{"formula": "monoclinic Cd2P3Cl", "sg": "C2/c", "xc": "DFT-r2SCAN", "second-order elastic constant C44 [GPa]": 26.7, "second-order elastic constant C55 [GPa]": 22.7, "second-order elastic constant C66 [GPa]": 32.9, "second-order elastic constant C15 [GPa]": -6.2, "second-order elastic constant C25 [GPa]": -5.3, "second-order elastic constant C35 [GPa]": -6.7}
{"formula": "tetragonal La2ZrPd9", "sg": "P4/mmm", "xc": "DFT-r2SCAN", "second-order elastic constant C11 [GPa]": 205, "second-order elastic constant C12 [GPa]": 101, "second-order elastic constant C13 [GPa]": 100, "second-order elastic constant C33 [GPa]": 201, "second-order elastic constant C44 [GPa]": 59.3, "second-order elastic constant C66 [GPa]": 64.8}